Calculated properties

HSE06 on r2SCAN geometries run on amorphous Ga-Zn oxide (Ga:Zn = 1:5), Zn atom (bonded to 4 O; 2.76 Å from the defect) at an O vacancy holding one H (charge -1; as H on metal; the missing O was bonded to 1 Ga and 3 Zn; nearest metals Ga at 1.7 Å, Zn at 1.8 Å, Zn at 2.3 Å, Zn at 2.6 Å and Zn at 3.1 Å) (remark: such values missed their lab check; a learned potential made the glass; it may ionize in a larger cell; metals trap two of the electrons, and in HSE06 such forms are almost never as stable as charge +1) finished: quadrupole coupling C_Q of ⁶⁷Zn = 16.9 MHz